CoSi thermal ALD with alternating CoH(PF3)4 and SiH3Cl pulses, CoH(PF3)4 first, on CoSi(100) with mixed Co–Si termination, doses: 10 Pa for 2 s then 100 Pa for 10 s, with 5 s purges by a mean-field microkinetic model on optB88-vdW//rev-vdW-DF2 (worse than guessing on published processes) (remark: this model missed its lab check; growth from the precursor alone may be false; no growth of CoSi, with solid SiP favoured; that may be false, as this functional puts deposition too far uphill; not yet steady) → net Co growth per cycle (200 °C) 0.00 atoms/nm², net Si growth per cycle (200 °C) 0.0069 atoms/nm², net Co growth per cycle (300 °C) 0.0099 atoms/nm², net Si growth per cycle (300 °C) 0.020 atoms/nm², net Co growth per cycle (400 °C) 0.022 atoms/nm², net Si growth per cycle (400 °C) 0.044 atoms/nm²